First-principles data

| Compound | Symmetry | Case | Theory | Remark | Result |
|---|---|---|---|---|---|
| RbTaSe2 | P-6m2, No. 187 | - | PBEsol | - | mean electron effective mass 0.53 electron masses |
| Mg4GeSe3S2 | Cm, No. 8 | - | PBEsol | - | density 4.005 g/cm³; mean distance to the nearest neighbour 2.628 Å; lattice constant a 12.01 Å; lattice constant b 5.410 Å; lattice constant c 8.495 Å; β of the conventional cell 135.0 ° |
| MgCdO2 | R-3m | +2% biaxial strain in the (0001) plane, other dimensions held | LDA | - | calculated band gap 1.34 eV |
| SrSnNb2O8 | C2/m, No. 12 | - | LDA | doubtful | mean electron effective mass 1.06 electron masses |